Simulation summary

Q: What does HSEsol give for Y4MnFeZn2C2 (I4/mmm)?
A: The magnetic moment is 0.58 μ_B/atom.

Q: What does LDA+U give for rhombohedral CoGaLa2O6 (R-3, #148) (using the La2InGaO6 cell parameters)?
A: The magnetic moment is 0.40 μ_B/atom.

Task: estimate the r²SCAN result for hexagonal NiCo2Mo3 (P-6m2, #187) (using the Mo3Ru2Ni cell parameters) (remark: doubtful).
Answer: magnetic moment 0.42 μ_B/atom

Q: What does PBEsol give for trigonal AgCu2Ru3 (P3m1, #156)?
A: The magnetic moment is 0.04 μ_B/atom.

Q: What does PBEsol give for monoclinic Mn2CaSb2 (P21/m, #11) (using the CaMn2Bi2 cell parameters)?
A: The magnetic moment is 1.36 μ_B/atom.

Q: What does PBEsol give for Cd3Nd (Fm-3m) (remark: not the ground state)?
A: The magnetic moment is 0.88 μ_B/atom.

Q: What does HSE06+D3(BJ) give for orthorhombic ErSBr (Pmmn, #59)?
A: The magnetic moment is 1.00 μ_B/atom.

Task: estimate the HSE06 result for tetragonal SnNi8 (I4/mmm, #139) ((001) biaxial strain, ε = -1.5%) (remark: doubtful: it relaxed to a cell whose proportions differ from the given one's by over 8%).
Answer: magnetic moment 0.60 μ_B/atom